ScVO4 (space group P2/c, #13); r2SCAN+D3(BJ)-ATM; ε(0): 42
Sc2S3 (space group C2/m, #12), -0.75% [010] uniaxial strain; DFT-r2SCAN; ε(0): 18